First-principles data

DFT (r2SCAN) run on Tm(SeO3)Cl in Pnma finished: occupation n_2p per O atom = 4.9, O 2p-band center vs. VBM (occupied states) = -2.46 eV